Calculated properties

Compound; System; Functional; Remark; Ionization potential (IP) [eV]
cadmium lead oxide CdPb₃O₄; isolated sheet, biaxial in-plane strain ε = +0.8%; PBEsol; -; 4.0
Hf₄P₂Se₃OCl₂; isolated sheet; r2SCAN; doubtful; 5.4
molybdenum ditelluride (MoTe₂); isolated sheet; LDA; -; 5.1
indium monosulfide (InS); isolated sheet, in the InSe lattice; HSE06@PBE; -; 6.6
TaNbSe₂S₂I₄; isolated sheet, uniaxially strained in-plane by +0.75%, normal to a shortest lattice vector; LDA; -; 5.3
stannous sulfate (SnSO₄); isolated sheet; PBEsol; -; 8.1
ZrSnS₂Se₂; isolated sheet; HSE06; doubtful; 6.4
tungsten molybdenum selenide WMoSe₄; isolated sheet, in the WMoS₄ lattice; LAK; -; 5.2
ZnGeBr₆; isolated sheet, in the CdGeBr₆ lattice; r2SCAN; -; 7.4
zinc mercury bromide ZnHgBr₄; isolated sheet, biaxial in-plane strain ε = +2.4%; SCAN; -; 7.2
Bi₅SbTe₉; isolated sheet, biaxial in-plane strain ε = +0.5%; LDA; -; 5.5
BiSbTe₃; isolated sheet, biaxial in-plane strain ε = -1.5%; PBE+D3(BJ); -; 4.9